DFT results

When monoclinic SbTeY2 (C2/m) is calculated with HSE, the density of states within about 0.4 eV of the Fermi level is 0.343 states/eV per atom.
We ran HSE on CsSrH2F (P4/mmm) (at 0.5 GPa) and found that its volume is 22.3 Å³ per atom.
We ran PBEsol+SOC on hexagonal B2Co3Lu (P6/mmm) and found that its density of states within about 0.2 eV of the Fermi level is 0.551 states/eV per atom.
When cubic LiPtSiY (F-43m) is calculated with GGA-PBEsol, the lowest optical phonon at the zone centre (negative if imaginary) is 144.4 cm⁻¹, the mean electronic relative permittivity is 18.53, the long-wavelength refractive index (mean over directions) is 4.304 and the birefringence (extraordinary less ordinary index) is 0.000.